Q: What does G0W0@r2SCAN give for (NF3)(CF4) in Cm, monoclinic?
A: The calculated direct–fundamental quasiparticle gap difference (G₀W₀, electron–hole interaction neglected) is 0.00 eV.

Task: estimate the G0W0@r2SCAN result for CaHgTi2O6 in I-42m, tetragonal.
Answer: calculated direct–fundamental quasiparticle gap difference (G₀W₀, electron–hole interaction neglected) 0.10 eV